{"formula": "C11H16Cl2HgN4", "sg": "P-1", "xc": "hybrid DFT (HSE06)", "theoretical E_gap [eV]": 4.7}
{"formula": "Cs2Ag2PuTe4", "sg": "C2/m", "xc": "r²SCAN+rVV10", "maximum spin moment within an atomic sphere [μB]": 4.67}